an O vacancy with added NH near the interface of amorphous SiO2 on amorphous InGaZnO4 (model 2), 2.3 Å into the amorphous InGaZnO4 from interface 1; HISS (remark: one site in one model; the passivant doesn't stay bonded at the defect; the defect moves or rebonds away from this site; includes a wider rearrangement of the stack; an unsure charge correction; the same calculation in HSE06 missed its lab check); transition level above valence band of amorphous InGaZnO4 (+6/+5) 1.30 eV; transition level above valence band of amorphous InGaZnO4 (+5/+2) 2.07 eV; transition level above valence band of amorphous InGaZnO4 (+5/0) 2.05 eV
C-on-O substitutional defect near the amorphous HfO₂/amorphous InGaZnO₄ heterointerface, 3.1 Å deep in a-InGaZnO₄, measured from interface 1; HISS (remark: one site in one model; a metastable level in HSE06; the glass itself may hold the carrier; includes a wider rearrangement of the stack; its depth differs with its charge; the same calculation in HSE06 missed its lab check); transition level above valence band of amorphous InGaZnO4 (+3/+2) 3.22 eV
N on O's site near the interface of amorphous Al2O3 on amorphous InGaZnO4, 2.7 Å into the amorphous Al2O3 from interface 1; HISS (remark: one site in one model; includes a wider rearrangement of the stack; an unsure charge correction; its depth differs with its charge; the same calculation in HSE06 missed its lab check); transition level above valence band of amorphous InGaZnO4 (+5/+4) 2.01 eV; transition level above valence band of amorphous InGaZnO4 (+4/-1) 2.44 eV